a Ti<sub>13</sub>S<sub>24</sub>(1 1 3) slab [P-1] (TiS<sub>2</sub> (out of Ti<sub>7</sub>S<sub>12</sub>) termination above Ti<sub>3</sub>S<sub>5</sub> (out of Ti<sub>6</sub>S<sub>12</sub>), Ti<sub>6</sub>S<sub>10</sub> (out of Ti<sub>7</sub>S<sub>12</sub>) and Ti<sub>6</sub>S<sub>12</sub> and, on the other side, TiS<sub>2</sub> (out of Ti<sub>7</sub>S<sub>12</sub>) termination above Ti<sub>3</sub>S<sub>7</sub> (out of Ti<sub>6</sub>S<sub>12</sub>), Ti<sub>6</sub>S<sub>10</sub> (out of Ti<sub>7</sub>S<sub>12</sub>) and Ti<sub>6</sub>S<sub>12</sub>) was studied in r²SCAN, where its mean specific surface energy equals 0.75 J m⁻² and its average tensile surface stress (τ<sub>11</sub> + τ<sub>22</sub>)/2 equals 0.2 N/m.
Within r²SCAN, a NiGaGe(1 1 1) slab [F-43m] (Ga termination above Ni and, on the other side, Ge termination above Ni) is found to have a mean specific surface energy of 1.10 J m⁻² and an average tensile surface stress (τ<sub>11</sub> + τ<sub>22</sub>)/2 of 1.0 N/m.